Calculated properties

r2SCAN with semicore states predicts that an O atom (bonded to 1 In, 1 Ga and 1 Zn at 1.82 to 2.05 Å) in amorphous InGaZnO₄ with a low mass density of 5.24 g cm⁻³ (sample 8, generated by quenching, no defect introduced) (remark: such values missed their lab check; a learned potential made the glass) has a ¹⁷O quadrupole coupling C_Q (eQV_zz/h) of 5.84 MHz.